DFT results

[HSE06 ΔSCF on r2SCAN geometries] amorphous Ga2O3, O atom (neighbours Ga at 1.83 Å (which has 4 O), Ga at 1.90 Å (4 O), Ga at 2.06 Å (5 O); 2.39 Å from the defect) at an O vacancy holding one H (charge +1; as H on metal; the missing O was bonded to 4 Ga; nearest metals Ga at 1.8 Å, Ga at 2.1 Å, Ga at 2.2 Å, Ga at 2.3 Å and Ga at 3.4 Å) (remark: not checked against measurements; a learned potential made the glass; without the cell's charged background, about 0.2 eV higher per unit of positive charge): core-level O 1s binding-energy shift (relative to its element's mean in the defect-free film) = 0.38 eV
[r2SCAN+rVV10] bare Cu(111), reaction Hf(NMe2)4 → C8H23HfN4* + H* (by C-H scission; Hf(NMe2)4 = tetrakis(dimethylamido)hafnium) at a full inhibitor layer of pivalic acid (bound by tBuCOOH → C5H9O2* + ½ H2; 3.4 per nm²), 1.48 nm² cell (remark: not checked against measurements; a product has no bond to the surface, and might desorb; the inhibitors move aside, over an unknown barrier): reaction energy (from the separated reactants to the adsorbed products) = 0.49 eV
[optB88-vdW//rev-vdW-DF2] cleavage of hydrogen from surface-bound CH3CH, with CH2CH and H both staying adsorbed, on RuAl(100) terminated by aluminum (remark: not checked against measurements): reaction energy (each species adsorbed separately) = 0.13 eV
[transition-state theory with Eckart tunneling on PW6B95-D3(BJ)//ωB97X-D3(BJ)] WCl5 + SiH4 → W(SiH3)Cl4 + HCl (silylation, gas phase) (remark: not checked against measurements; strong spin-orbit coupling is left out): log10 of the rate constant in cm³ molecule⁻¹ s⁻¹ (100 °C, high-pressure limit) = -27.9, log10 of the rate constant in cm³ molecule⁻¹ s⁻¹ (200 °C, high-pressure limit) = -24.7, log10 of the rate constant in cm³ molecule⁻¹ s⁻¹ (300 °C, high-pressure limit) = -22.5, log10 of the rate constant in cm³ molecule⁻¹ s⁻¹ (400 °C, high-pressure limit) = -21.0
[r²SCAN] amorphous InZnO_x (In/Zn = 1/2), Zn atom (bonded to 4 O; 2.52 Å from the defect) (the lower in coupling of 2 such) at interstitial H (charge -1; as a hydroxyl; nearest metals Zn at 2.5 Å, Zn at 2.5 Å, In at 2.5 Å, Zn at 2.6 Å and Zn at 2.8 Å) (remark: such values missed their lab check; a learned potential made the glass; metals trap two of the electrons, and in HSE06 such forms are almost never as stable as charge +1): quadrupole coupling C_Q of ⁶⁷Zn = -30.0 MHz, field-gradient asymmetry η = 0.53
[PBE0-D3(BJ)] gas-phase reaction TaCl4(NHtBu) → TaCl4 + NHtBu: Ta-N distance to the leaving ligand in the reactant = 1.917 Å, total Wiberg-Mayer bond order to the leaving ligand = 1.22, relaxed force constant of the bond that breaks = 378 N/m, Bader charge on the leaving ligand in the reactant = -0.35 e, electronic dissociation energy to unrelaxed fragments = 439 kJ/mol
[r²SCAN] amorphous SiO2 layer between (110)-oriented tungsten electrodes with an additional 1.8 oxygen atoms per square nanometre, O atom (bonded to 1 Si at 1.67 Å and 1 W at 1.91 Å with an angle of 103°; 2.1 Å into the amorphous SiO2 from the electrode's outer plane) in a stack (remark: one small model of the interface; the stack has a lower, rebuilt form): Bader charge of O (ground state) = -1.38 e, gain of electrons on the atom with a core hole (in the bands within about 1 eV of the Fermi level) = -0.04
[DD-r2SCAN] Si-I, silicon-arsenic pair (Si_{i}–As_{Si}), lowest-energy structure taken separately for each charge: relaxation volume (charge +1, Fermi level at the valence band top) = 17.2 Å³, relaxation volume (charge +1, Fermi level at the conduction band bottom) = 14.5 Å³, slope of the formation energy with tensile biaxial strain in the (001) plane (charge +1, Fermi level at the valence band top, minimum over orientations) = -170 meV/%, slope of the formation energy with tensile biaxial strain in the (001) plane (charge +1, Fermi level at the valence band top, maximum over orientations) = -117 meV/%, slope of the formation energy with tensile strain under uniaxial stress along [110] (charge +1, Fermi level at the valence band top, minimum over orientations) = -145 meV/%, slope of the formation energy with tensile strain under uniaxial stress along [110] (charge +1, Fermi level at the valence band top, maximum over orientations) = -14 meV/%